Computed values

1. solid In(C9H15O2)3 (C9H15O2 has SMILES CCCCC(C(C)=O)=C(C)[O-]), molecular solid in P-1, primitive cell of 2 formula units, assumed to pack like the corresponding cobalt compound: PBE0-D4//rev-vdW-DF2 (remark: the same calculation in rev-vdW-DF2 missed its lab check on differences between like compounds) energy of sublimation in the static-lattice approximation 165.3 kJ mol⁻¹, heat of sublimation at 298 K (approximated as static energy − 2RT) 160.3 kJ mol⁻¹, dispersion component (D4) of the static energy of sublimation 175.7 kJ mol⁻¹
2. sublimation In2(hmds)4Cl2(s) → In2(hmds)4Cl2(g), molecular crystal, SG P-1, 2 f.u./primitive cell: r²SCAN-D4//rev-vdW-DF2 (remark: the same calculation in rev-vdW-DF2 missed its lab check on differences between like compounds) energy of sublimation in the static-lattice approximation 156.8 kJ mol⁻¹, heat of sublimation at 298 K (approximated as static energy − 2RT) 151.8 kJ mol⁻¹, dispersion component (D4) of the static energy of sublimation 130.0 kJ mol⁻¹
3. solid C8H24B2N2 (SMILES CC(C)(C)[NH+]1[BH2-][NH+](C(C)(C)C)[BH2-]1), molecular crystal, space group Pbca, 4 formula units per primitive cell: PBE0-D4//rev-vdW-DF2 (remark: the same calculation in rev-vdW-DF2 missed its lab check on differences between like compounds) energy of sublimation in the static-lattice approximation 80.6 kJ mol⁻¹, Δ_subH at 298 K 76.4 kJ mol⁻¹, dispersion component (D4) of the static energy of sublimation 78.5 kJ mol⁻¹
4. solid PbZn(hfac)4, molecular crystal, P21/c, Z = 8 (primitive cell), ordered model of the disordered structure: r²SCAN-D4//rev-vdW-DF2 (remark: the same calculation in rev-vdW-DF2 missed its lab check on differences between like compounds; the crystal wasn't fully relaxed) energy of sublimation in the static-lattice approximation 178.5 kJ mol⁻¹, heat of sublimation at 298 K (approximated as static energy − 2RT) 173.6 kJ mol⁻¹, dispersion component (D4) of the static energy of sublimation 101.4 kJ mol⁻¹
5. solid Sc(C8H13O3)3 (C8H13O3 has SMILES CC([O-])=CC(=O)OC(C)(C)C), molecular solid in P21/c, primitive cell of 4 formula units, assumed to pack like the corresponding iron compound: rev-vdW-DF2 (remark: this method missed its lab check on differences between like compounds; this functional's sublimation energies depend on the pseudopotentials) energy of sublimation in the static-lattice approximation 161.3 kJ mol⁻¹, heat of sublimation at 298 K (approximated as static energy − 2RT) 156.3 kJ mol⁻¹, E(unrelaxed isolated molecule) − E(crystal per molecule) 170.8 kJ mol⁻¹, molecular relaxation energy (gas-phase minimum minus isolated molecule at its crystal geometry) -9.5 kJ mol⁻¹
6. solid Ti(C3H9SSi)2(C5H5)2 (C3H9SSi has SMILES C[Si](C)(C)[S-]), molecular crystal, SG P21/c, 8 f.u./primitive cell: r²SCAN-D4//rev-vdW-DF2 (remark: the same calculation in rev-vdW-DF2 missed its lab check on differences between like compounds) energy of sublimation in the static-lattice approximation 120.6 kJ mol⁻¹, heat of sublimation at 298 K (approximated as static energy − 2RT) 115.6 kJ mol⁻¹, dispersion component (D4) of the static energy of sublimation 81.5 kJ mol⁻¹
7. sublimation Mg2(tBu)4(s) → Mg2(tBu)4(g), molecular crystal, SG P21/c, 4 f.u./primitive cell: rev-vdW-DF2 (remark: this method missed its lab check on differences between like compounds; this functional's sublimation energies depend on the pseudopotentials) energy of sublimation in the static-lattice approximation 123.2 kJ mol⁻¹, heat of sublimation at 298 K (approximated as static energy − 2RT) 118.2 kJ mol⁻¹, E(unrelaxed isolated molecule) − E(crystal per molecule) 130.1 kJ mol⁻¹, molecular relaxation energy (gas-phase minimum minus isolated molecule at its crystal geometry) -7.0 kJ mol⁻¹
8. sublimation Mg4(OiPr)4(Me)4(s) → Mg4(OiPr)4(Me)4(g), molecular crystal, SG P2/c, 2 f.u./primitive cell: r²SCAN-D4//rev-vdW-DF2 (remark: the same calculation in rev-vdW-DF2 missed its lab check on differences between like compounds) energy of sublimation in the static-lattice approximation 127.7 kJ mol⁻¹, Δ_subH at 298 K 125.2 kJ mol⁻¹, dispersion component (D4) of the static energy of sublimation 77.4 kJ mol⁻¹
9. solid Ta(C5Me5)2H3, molecular crystal, space group P21/c, 8 formula units per primitive cell: r²SCAN+rVV10//rev-vdW-DF2 (remark: the same calculation in rev-vdW-DF2 missed its lab check on differences between like compounds) energy of sublimation in the static-lattice approximation 124.9 kJ mol⁻¹, heat of sublimation at 298 K (approximated as static energy − 2RT) 119.9 kJ mol⁻¹
10. sublimation of Mn2(C8H20O4Sb)4, molecular solid crystallizing in P-1, primitive cell containing 1 formula unit: PBE0-D4//rev-vdW-DF2 (remark: the same calculation in rev-vdW-DF2 missed its lab check on differences between like compounds) energy of sublimation in the static-lattice approximation 220.2 kJ mol⁻¹, heat of sublimation at 298 K (approximated as static energy − 2RT) 215.2 kJ mol⁻¹, dispersion component (D4) of the static energy of sublimation 250.6 kJ mol⁻¹
11. solid C18H45B3N6 (SMILES CC(C)N(B1NB(N(C(C)C)C(C)C)NB(N(C(C)C)C(C)C)N1)C(C)C), molecular crystal, space group Cc, Z = 2 per primitive cell: r²SCAN+rVV10//rev-vdW-DF2 (remark: the same calculation in rev-vdW-DF2 missed its lab check on differences between like compounds) energy of sublimation in the static-lattice approximation 140.7 kJ mol⁻¹, Δ_subH at 298 K 138.4 kJ mol⁻¹
12. sublimation of 1/2 Mo2Cl10(s) to MoCl5(g), molecular crystal, SG P21/c, 4 f.u./primitive cell: r²SCAN+rVV10//rev-vdW-DF2 (remark: the same calculation in rev-vdW-DF2 missed its lab check on differences between like compounds; the crystal's electronic state is unsure) energy of sublimation in the static-lattice approximation 96.6 kJ mol⁻¹, Δ_subH at 298 K 91.9 kJ mol⁻¹
13. solid Ga(C8H11N2)2(Me) (C8H11N2 has SMILES CC(C)N=Cc1ccc[n-]1), molecular solid in P21/c, primitive cell of 8 formula units, assumed to pack like the corresponding aluminum compound: PBE0-D4//rev-vdW-DF2 (remark: the same calculation in rev-vdW-DF2 missed its lab check on differences between like compounds) energy of sublimation in the static-lattice approximation 125.6 kJ mol⁻¹, heat of sublimation at 298 K (approximated as static energy − 2RT) 120.7 kJ mol⁻¹, dispersion component (D4) of the static energy of sublimation 127.2 kJ mol⁻¹
14. sublimation 1/2 Ti2(C8H14NO2)2(OiPr)6(s) → TiC17H35NO5(g) (C8H14NO2 has SMILES COCCN=C(C)C=C(C)[O-]), molecular lattice, sp. gr. P-1, primitive-cell Z = 1, hypothetical packing borrowed from the Zr congener: r²SCAN-D4//rev-vdW-DF2 (remark: the same calculation in rev-vdW-DF2 missed its lab check on differences between like compounds) energy of sublimation in the static-lattice approximation 123.9 kJ mol⁻¹, Δ_subH at 298 K 119.0 kJ mol⁻¹
15. Fe(C7H4F6P)2 as a crystalline solid, molecular crystal, SG C2/c, 2 f.u./primitive cell: r²SCAN+rVV10//rev-vdW-DF2 (remark: the same calculation in rev-vdW-DF2 missed its lab check on differences between like compounds) energy of sublimation in the static-lattice approximation 131.5 kJ mol⁻¹, Δ_subH at 298 K 126.7 kJ mol⁻¹
16. solid Hf(C6H6NO)2(OtBu)2 (C6H6NO has SMILES [O-]Cc1ccccn1), molecular solid in P21/c, primitive cell of 8 formula units, assumed to pack like the corresponding titanium compound: PBE0-D4//rev-vdW-DF2 (remark: the same calculation in rev-vdW-DF2 missed its lab check on differences between like compounds) energy of sublimation in the static-lattice approximation 141.5 kJ mol⁻¹, heat of sublimation at 298 K (approximated as static energy − 2RT) 136.5 kJ mol⁻¹, dispersion component (D4) of the static energy of sublimation 136.8 kJ mol⁻¹
17. solid Ti(C15H27N2)(C7H7) (C15H27N2 has SMILES CC(C)(C)c1nc(C(C)(C)C)c(C(C)(C)C)[n-]1, C7H7 has SMILES C1=CC=C[CH-]C=C1), molecular crystal, space group P21/c, 4 formula units per primitive cell, hypothetical packing copied from the Zr analogue: PBE0-D4//rev-vdW-DF2 (remark: the same calculation in rev-vdW-DF2 missed its lab check on differences between like compounds) energy of sublimation in the static-lattice approximation 102.9 kJ mol⁻¹, heat of sublimation at 298 K (approximated as static energy − 2RT) 97.9 kJ mol⁻¹, dispersion component (D4) of the static energy of sublimation 119.0 kJ mol⁻¹
18. solid W(C5H8N2)(CO)5 (C5H8N2 has SMILES Cn1[c-][n+](C)cc1), molecular crystal, space group Cc, 4 formula units per primitive cell, hypothetical packing copied from the Cr analogue: PBE0-D4//rev-vdW-DF2 (remark: the same calculation in rev-vdW-DF2 missed its lab check on differences between like compounds) energy of sublimation in the static-lattice approximation 110.5 kJ mol⁻¹, Δ_subH at 298 K 105.2 kJ mol⁻¹, dispersion component (D4) of the static energy of sublimation 108.1 kJ mol⁻¹